DFT-PBEsol run on diffusion of the Si vacancy along the coincidence interface of B20 CoSi(001) with bcc Ta(110), surface cell ratio 6:15, misorientation 1°, Ta strain ε1 = 2.7%, ε2 = -3.2% (remark: the same calculation in r2SCAN missed its lab check; an idealized interface; not relaxed in its magnetic state; the interface was relaxed in a higher electronic state) finished: energy of the defect at the boundary minus that of the same defect in bulk CoSi = -1.53 eV